{"formula": "monoclinic zirconia", "sg": "P21/c", "case": "La–La complex (LaZr–LaZr), charge -1, spin 1/2, about C1 symmetry, nucleus: Zr with 7 O at 2.05 to 2.27 Å, 2.18 Å from the atom with the most spin", "xc": "DD-PBE0 on HSE06 geometries", "remark": "this charge is never the stable one", "⁹¹Zr quadrupole coupling constant C_Q [MHz]": 27.4, "spin density integrated over the atom's Voronoi cell [electrons]": -0.013}
{"formula": "HfZrO4", "sg": "Pc", "case": "Ga on Hf's site next to La on Hf's site, polar orthorhombic phase, Hf and Zr in alternate (001) planes, charge -1, spin 1/2, about C1 symmetry, nucleus: Zr with 7 O at 2.05 to 2.32 Å, 2.15 Å from the atom with the most spin", "xc": "hybrid DFT (HSE06)", "remark": "this charge is never the stable one", "⁹¹Zr quadrupole coupling constant C_Q [MHz]": 26.6, "η": 0.67, "spin density integrated over the atom's Voronoi cell [electrons]": 0.006, "s-projected spin magnetization within the atom's PAW sphere [electrons]": 0.001, "spin-up minus spin-down p occupation in the atom's PAW sphere [electrons]": 0.002, "integrated d spin density inside the atomic PAW sphere [electrons]": 0.001}